DFT results

Q: What does PET-OMat-S (machine-learned potential) give for rhombohedral MnMgO2 (space group R-3m, rhombohedral) (remark: not the ground state)?
A: The wavenumber of the lowest-lying optical phonon at the Brillouin zone centre (negative if imaginary) is 180.1 cm^-1.

Task: estimate the r2SCAN+rVV10 result for monoclinic InSe (space group C2/m, monoclinic) (external pressure of 1.5 GPa).
Answer: wavenumber of the lowest-lying optical phonon at the Brillouin zone centre (negative if imaginary) 54.09 cm^-1

Task: estimate the PET-MAD-S 1.6 (machine-learned potential) result for Li2S (space group Fm-3m) (on the lattice of Li2Se).
Answer: wavenumber of the lowest-lying optical phonon at the Brillouin zone centre (negative if imaginary) 238.4 cm^-1

Q: What does Tersoff (force field) give for orthorhombic GeSi2 (space group Imm2, orthorhombic) (biaxially strained by +1.6% in the (001) plane, cell otherwise fixed)?
A: The wavenumber of the lowest-lying optical phonon at the Brillouin zone centre (negative if imaginary) is 151.8 cm^-1.